DFT results

1. CmI2Br (C2/m): r²SCAN+rVV10 shifted to the HSE06 gap long-wavelength limit of the optical refractive index n∞ 1.99, optical dielectric constant 3.94, 589 nm refractive index 2.05, Δn (long-wavelength limit) 0.071, double refraction for 589 nm light 0.086, Abbe value 21
2. PtS2O6F2 (P-3): r²SCAN+rVV10 shifted to the HSE06 gap long-wavelength limit of the optical refractive index n∞ 1.66, optical dielectric constant 2.76, 589 nm refractive index 1.68, Δn (long-wavelength limit) 0.076, double refraction for 589 nm light 0.082, Abbe value 46
3. C12H20N10O6Zn (P-1): r²SCAN+rVV10 shifted to the HSE06 gap long-wavelength limit of the optical refractive index n∞ 1.72, optical dielectric constant 2.94, 589 nm refractive index 1.75, Δn (long-wavelength limit) 0.396, double refraction for 589 nm light 0.449, Abbe value 24
4. Au4SiP8 (I41/a): r²SCAN shifted to the HSE06 gap long-wavelength limit of the optical refractive index n∞ 3.97, optical dielectric constant 15.8, 589 nm refractive index 5.09, Δn (long-wavelength limit) 0.091, double refraction for 589 nm light 0.127, direct absorption edge (α = 1 μm⁻¹) 1.66 eV
5. CrGa2InSe6 (C2/c): r²SCAN shifted to the HSE06 gap long-wavelength limit of the optical refractive index n∞ 3.00, optical dielectric constant 8.98, 589 nm refractive index 3.48, Δn (long-wavelength limit) 0.072, double refraction for 589 nm light 0.149, direct absorption edge (α = 1 μm⁻¹) 1.46 eV
6. LaC2BrO6 (C2/c): r²SCAN shifted to the HSE06 gap long-wavelength limit of the optical refractive index n∞ 1.81, optical dielectric constant 3.27, 589 nm refractive index 1.85, Δn (long-wavelength limit) 0.398, double refraction for 589 nm light 0.446, Abbe value 30
7. SrGe3Cl8 (Cm): r²SCAN+rVV10 shifted to the HSE06 gap long-wavelength limit of the optical refractive index n∞ 2.06, optical dielectric constant 4.24, 589 nm refractive index 2.18, Δn (long-wavelength limit) 0.304, double refraction for 589 nm light 0.442, Abbe value 11
8. RhNiF6 (R-3): r²SCAN+U shifted to the HSE06 gap long-wavelength limit of the optical refractive index n∞ 1.86, optical dielectric constant 3.45, 589 nm refractive index 2.06, Δn (long-wavelength limit) 0.050, double refraction for 589 nm light 0.146, direct absorption edge (α = 1 μm⁻¹) 2.23 eV
9. VCuFrF6 (Imma): r²SCAN+U shifted to the HSE06 gap long-wavelength limit of the optical refractive index n∞ 1.60, optical dielectric constant 2.56, 589 nm refractive index 1.66, Δn (long-wavelength limit) 0.103, double refraction for 589 nm light 0.163, Abbe value 6.2
10. AgCs5F6 (C2/m): r²SCAN shifted to the HSE06 gap long-wavelength limit of the optical refractive index n∞ 1.55, optical dielectric constant 2.39, 589 nm refractive index 1.56, Δn (long-wavelength limit) 0.002, double refraction for 589 nm light 0.002, Abbe value 65
11. CaK2Cl4 (Pbam): r²SCAN+rVV10 shifted to the HSE06 gap long-wavelength limit of the optical refractive index n∞ 1.60, optical dielectric constant 2.55, 589 nm refractive index 1.61, Δn (long-wavelength limit) 0.005, double refraction for 589 nm light 0.005, Abbe value 50
12. YAuOSe (P4/nmm): r²SCAN shifted to the HSE06 gap long-wavelength limit of the optical refractive index n∞ 2.91, optical dielectric constant 8.49, 589 nm refractive index 3.34, Δn (long-wavelength limit) 0.132, double refraction for 589 nm light 0.320, direct absorption edge (α = 1 μm⁻¹) 1.34 eV